Computed values

Calculations on B on Al's site in YAG (Y3Al5O12) (space group Ia-3d) (on the 24d site with 4 O neighbours at a mean 1.77 Å) with HSE06 yield a lowest stable charge of 0.00 e. With DD-RSH-CAM, we obtain for Zr on the B site in Al7BN8 (space group No. 8) (alloy with ordered site occupancies) (remark: the carriers may be the host's own; a charge may not be stable; this method missed its lab check) a lowest stable charge of -2 e. With DD-RSH-CAM, we obtain for Hf on the Al site in normal spinel MgAl2O4 (remark: a charge may not be stable; a lower state may be missing; a further charge may be stable; this method missed its lab check) a lowest stable charge of -2 e. With HSE06, we obtain for interstitial Zn in BN (space group No. 216) (remark: a lower state may be missing; the guest may have taken a host atom's site; a further charge may be stable; this method missed its lab check) a lowest stable charge of -2 e. Calculations on Fe on the Al site in ordered Ga0.125Al0.875N (space group No. 8) (ordered-alloy cell, site 2a, N coordination number 4, mean interatomic distance to these N atoms 1.90 Å) with r2SCAN with HSE06 band edges (remark: this method missed its lab check) yield a lowest stable charge of -1 e. Calculations on Br on the O site in hexagonal La2O3 (space group No. 164) (at the 1a Wyckoff position with 6 La + 6 O neighbours, average distance 2.94 Å) with r2SCAN with HSE06 band edges (remark: a further charge may be stable; this method missed its lab check) yield a lowest stable charge of 0.00 e. With HSE06, we obtain for Si on O's site in monoclinic HfO2 (space group P21/c) (on the 4e site with 3 Hf + 1 O neighbours at a mean 2.19 Å) (remark: a charge may not be stable; a further charge may be stable) a lowest stable charge of -4 e. Calculations on substitutional Pd in diamond-cubic Ge (space group No. 227) with r2SCAN with HSE06 band edges (remark: a further charge may be stable; a charge may not be stable; this method missed its lab check) yield a lowest stable charge of -2 e. With r2SCAN with HSE06 band edges, we obtain for Sr on Ge's site in zinc-blende GeSi (space group F-43m) (remark: a further charge may be stable; a charge may not be stable) a lowest stable charge of -2 e. With r2SCAN with HSE06 band edges, we obtain for Cr on the Zn site in zincblende ZnSe (remark: this method missed its lab check) a lowest stable charge of -1 e. With HSE06, we obtain for interstitial Ti in B-Ta2O5 (remark: a lower state may be missing; a charge may not be stable; a further charge may be stable; this method missed its lab check) a lowest stable charge of 0.00 e. Calculations on W on the Al site in α-AlF3 (space group No. 167) with HSE06 (remark: a further charge may be stable) yield a lowest stable charge of -2 e.